Computed values

Compound & Case & Theory & Remark & Sc(film)–Ti(electrode) contacts per unit interface area [per nm²] & Minimum distance between Sc in the film and Ti in the electrode [Å] & Average Sc–Ti contact length (Sc in the film, Ti in the electrode) [Å] \\
\hline
(0001)-oriented wurtzite Al$_{0.67}$Sc$_{0.33}$N between short-circuited titanium-terminated TiN(111) electrodes & 8 cation planes thick, ordered alloy with zigzag chains of the rarer cation, at -1% biaxial strain, rock-salt TiN strained to fit the film, abrupt single-domain model, at the interface that the polarization points away from & r2SCAN+rVV10 & not checked against measurements; the electrode is strained by up to 6.5% & 14.8 & 2.70 & 3.18 \\